DFT results

PBEsol (partly with r²SCAN force constants) + T-matrix and Boltzmann transport predicts that an antimony substitutional on gallium (SbGa) in ZB GaAs ([defect] = 1×10²⁰ cm⁻³, q = +2, ignoring scattering from mobile carriers) (remark: the same calculation in r2SCAN missed its lab check on dopants that give free carriers; the defect's scattering is probably a little low; the change in the bonds probably reaches beyond the atoms calculated; from a small supercell, whose images affect the defect strongly) has a mean phonon-defect scattering rate τ⁻¹ at 0.5 THz from the force-constant perturbation VK alone of 0.0063 ns⁻¹, a mean phonon-defect scattering rate τ⁻¹ at 1 THz from the force-constant perturbation VK alone of 0.12 ns⁻¹, a mean phonon-defect scattering rate τ⁻¹ at 1.5 THz from the force-constant perturbation VK alone of 1.4 ns⁻¹, a mean phonon-defect scattering rate τ⁻¹ at 2 THz from the force-constant perturbation VK alone of 26 ns⁻¹, a mean phonon-defect scattering rate τ⁻¹ at 3 THz from the force-constant perturbation VK alone of 15 ns⁻¹ and a mean phonon-defect scattering rate τ⁻¹ at 4 THz from the force-constant perturbation VK alone of 3.4 ns⁻¹.